First-principles data

Formula	Case	Functional	Remark	Quadrupole coupling C_Q of ¹⁷O [MHz]
low-density a-InGaZnO4 (ρ = 5.53 g/cm³)	O atom (bonded to 2 In, 1 Ga and 1 Zn; 3.46 Å from the defect) at an O vacancy holding two H (charge +2; as one H on metal and a hydroxyl; the missing O was bonded to 3 In and 1 Ga; nearest metals Ga at 1.9 Å, In at 2.3 Å, In at 2.4 Å, In at 2.6 Å and In at 3.5 Å)	LAK on r2SCAN geometries	such values missed their lab check; a learned potential made the glass; includes a lasting rearrangement of the glass	1.83
a-In–Ga–Zn–O with cation ratio In:Ga:Zn = 1:3:2	O atom (bonded to 1 In, 1 Ga and 2 Zn; 3.30 Å from the defect) at interstitial H (charge -1; as a hydroxyl; nearest metals Ga at 2.4 Å, Ga at 2.5 Å, Zn at 2.6 Å, Zn at 2.7 Å and In at 2.8 Å)	HSE06 on r2SCAN geometries	such values missed their lab check; a learned potential made the glass; metals trap two of the electrons, and in HSE06 such forms are almost never as stable as charge +1	-2.15
amorphous Ga-Zn oxide (Ga:Zn = 1:2)	O atom (bonded to 4 Zn; 3.34 Å from the defect) at an O vacancy (charge +2; the missing O was bonded to 1 Ga and 3 Zn; nearest metals Ga at 2.1 Å, Zn at 2.2 Å, Zn at 2.4 Å, Zn at 3.1 Å and Zn at 3.1 Å)	LAK on r2SCAN geometries	such values missed their lab check; a learned potential made the glass	3.29
a-In–Ga–Zn–O with cation ratio In:Ga:Zn = 3:1:2	O atom (bonded to 3 In and 1 Zn; 3.42 Å from the defect) at an O vacancy (charge +2; the missing O was bonded to 2 In and 1 Ga; nearest metals In at 2.2 Å, In at 2.5 Å, Ga at 3.0 Å, Ga at 3.1 Å and In at 3.3 Å)	LAK on r2SCAN geometries	such values missed their lab check; a learned potential made the glass; includes a lasting rearrangement of the glass; the sign means little, as η is near 1	1.61